## (01-12)-oriented FeInF6 surface [#148]
r²SCAN+U results
surface energy σ: 0.70 J m-2

## C6F8 [P21/c], (001) surface
r²SCAN+D4 results
surface energy σ: 0.06 J m-2

## (010)-oriented GdBi3Fe4O12 surface [#6]
r²SCAN+U results
remark: may be polar
surface energy σ: 1.11 J m-2

## (112)-oriented NbNiGe surface [#62], no spin
r2SCAN results
surface energy σ: 2.05 J m-2

## TaNb3Ni2 [Fmm2], (131) surface, no spin
r2SCAN results
surface energy σ: 2.54 J m-2

## (112)-oriented MoRhP surface [#62]
r2SCAN results
surface energy σ: 2.08 J m-2

## HgFe2O4 [Fd-3m], (210) surface
r2SCAN results
remark: may be polar
surface energy σ: 0.95 J m-2

## (102)-oriented LiSrSb surface [#62]
r2SCAN results
remark: perhaps lowered by a distortion
surface energy σ: 0.65 J m-2